monoclinic Cr1 Mo1 O9 W1 (space group P2/m) by PBEsol → mean interatomic distance between tungsten and its 6 nearest neighbouring atoms 1.895 Å, mean interatomic distance between chromium and its 6 nearest neighbouring atoms 1.821 Å
monoclinic Hf2 Mo1 O10 W1 (space group Cm) by PBEsol → mean interatomic distance between tungsten and its 6 nearest neighbouring atoms 1.923 Å, mean interatomic distance between molybdenum and its 6 nearest neighbouring atoms 1.916 Å
WMoSeTe3 (space group Pm) by rev-vdW-DF2 → mean interatomic distance between tungsten and its 6 nearest neighbouring atoms 2.690 Å
orthorhombic Mo1 N3 W1 Zr1 (space group Cmc21) by r²SCAN → mean interatomic distance between tungsten and its 6 nearest neighbouring atoms 2.228 Å
MoWSi2O8 (space group Immm) by PBEsol → mean interatomic distance between tungsten and its 6 nearest neighbouring atoms 2.008 Å
NbWS2Se2 (space group Cm) by PBE+D3(BJ) → mean interatomic distance between tungsten and its 6 nearest neighbouring atoms 2.490 Å, mean interatomic distance between niobium and its 6 nearest neighbouring atoms 2.508 Å
TiMoWSnS8 (space group P-1) by r²SCAN → mean interatomic distance between tungsten and its 6 nearest neighbouring atoms 2.411 Å
monoclinic Re1 S6 W2 (space group Cm) by PBE+D3(BJ) → mean interatomic distance between tungsten and its 6 nearest neighbouring atoms 2.410 Å
monoclinic Hf1 O8 Ti1 W2 (space group P2/m) by PBEsol → mean interatomic distance between tungsten and its 6 nearest neighbouring atoms 2.013 Å
Nb2W2S3Se4Te (space group Cm) by r2SCAN+D3(BJ) → mean interatomic distance between tungsten and its 6 nearest neighbouring atoms 2.531 Å, mean interatomic distance between niobium and its 6 nearest neighbouring atoms 2.549 Å